{"compound": "Sc₂FeCo₃", "space_group": "R-3m", "method": "r²SCAN", "maximum atomic magnetic moment μ_max [μB]": 2.60, "volume magnetization μ0M [T]": 0.70, "modulus of the electron spin polarization P(EF) [%]": 51, "energy gain of the FM state over the most stable alternative spin configuration [meV per magnetic atom]": 105}
{"compound": "Ag₃₁Cu₁₅Hg₂(PO₄)₁₆", "space_group": "P1", "method": "r²SCAN", "remark": "the magnetic order is undecided", "maximum atomic magnetic moment μ_max [μB]": 0.39, "volume magnetization μ0M [T]": 0.00}
{"compound": "Mg₄Ti₁₅ReN₂₀", "space_group": "P2/m", "method": "r²SCAN", "remark": "the magnetic order is undecided", "maximum atomic magnetic moment μ_max [μB]": 0.31, "volume magnetization μ0M [T]": 0.00, "modulus of the electron spin polarization P(EF) [%]": 0.00, "energy gain of the FM state over the most stable alternative spin configuration [meV per magnetic atom]": -3}
{"compound": "La₃O₃(O₂)₂", "space_group": "C2/m", "method": "r²SCAN", "maximum atomic magnetic moment μ_max [μB]": 0.56, "volume magnetization μ0M [T]": 0.00, "energy gain of the FM state over the most stable alternative spin configuration [meV per magnetic atom]": -3}
{"compound": "Cu₃Si₄O₁₀(OH)₂", "space_group": "C2/c", "method": "r2SCAN+U+rVV10", "remark": "the magnetic order is undecided", "maximum atomic magnetic moment μ_max [μB]": 0.75, "volume magnetization μ0M [T]": 0.00, "energy gain of the FM state over the most stable alternative spin configuration [meV per magnetic atom]": -4}
{"compound": "MnFeSnSb2(PO4)6", "space_group": "R3", "method": "r2SCAN+U", "remark": "the magnetic order is undecided", "maximum atomic magnetic moment μ_max [μB]": 4.30, "energy gain of the FM state over the most stable alternative spin configuration [meV per magnetic atom]": 0.0}
{"compound": "Cr₃Mo₂O₁₂", "space_group": "Pbcn", "method": "r²SCAN", "maximum atomic magnetic moment μ_max [μB]": 2.26, "volume magnetization μ0M [T]": 0.00, "energy gain of the FM state over the most stable alternative spin configuration [meV per magnetic atom]": -21}
{"compound": "CoPdGe2", "space_group": "Pmc21", "method": "r²SCAN", "maximum atomic magnetic moment μ_max [μB]": 0.66, "volume magnetization μ0M [T]": 0.00, "modulus of the electron spin polarization P(EF) [%]": 0.00, "energy gain of the FM state over the most stable alternative spin configuration [meV per magnetic atom]": -9}
{"compound": "Zr₁₂Co₁₅Al₃₂", "space_group": "R-3m", "method": "r²SCAN", "maximum atomic magnetic moment μ_max [μB]": 1.01, "volume magnetization μ0M [T]": 0.11, "modulus of the electron spin polarization P(EF) [%]": 32}
{"compound": "Ag₂Ir₂O₇", "space_group": "Fd-3m", "method": "r²SCAN", "remark": "the magnetic order is undecided", "maximum atomic magnetic moment μ_max [μB]": 0.23, "volume magnetization μ0M [T]": 0.12, "modulus of the electron spin polarization P(EF) [%]": 22, "energy gain of the FM state over the most stable alternative spin configuration [meV per magnetic atom]": 1}
{"compound": "Zn₂VO₄", "space_group": "Imma", "method": "r2SCAN+U", "maximum atomic magnetic moment μ_max [μB]": 0.80, "volume magnetization μ0M [T]": 0.00, "energy gain of the FM state over the most stable alternative spin configuration [meV per magnetic atom]": -7}
{"compound": "ThCoAsN", "space_group": "P4/nmm", "method": "r²SCAN", "remark": "the magnetic order is undecided", "maximum atomic magnetic moment μ_max [μB]": 0.68, "volume magnetization μ0M [T]": 0.11, "modulus of the electron spin polarization P(EF) [%]": 33, "energy gain of the FM state over the most stable alternative spin configuration [meV per magnetic atom]": -0.1}
{"compound": "Cu₁₇Mg₇O₂₄", "space_group": "Pmm2", "method": "r2SCAN+U", "maximum atomic magnetic moment μ_max [μB]": 0.71, "volume magnetization μ0M [T]": 0.02, "energy gain of the FM state over the most stable alternative spin configuration [meV per magnetic atom]": -79}
{"compound": "NaGdHg30Se8S24", "space_group": "Cm", "method": "r2SCAN+rVV10", "remark": "the magnetic order is undecided", "maximum atomic magnetic moment μ_max [μB]": 6.96, "volume magnetization μ0M [T]": 0.05, "energy gain of the FM state over the most stable alternative spin configuration [meV per magnetic atom]": 0.0}
{"compound": "tenorite (copper monoxide)", "method": "r2SCAN+U+rVV10", "maximum atomic magnetic moment μ_max [μB]": 0.63, "volume magnetization μ0M [T]": 0.00, "energy gain of the FM state over the most stable alternative spin configuration [meV per magnetic atom]": -45, "experiment": "ordered moment 0.65 μB (for Cu)"}
{"compound": "Mg₁₆TcAs₇N₂₄", "space_group": "P1", "method": "r2SCANh", "remark": "the magnetic order is undecided", "maximum atomic magnetic moment μ_max [μB]": 0.80, "volume magnetization μ0M [T]": 0.04}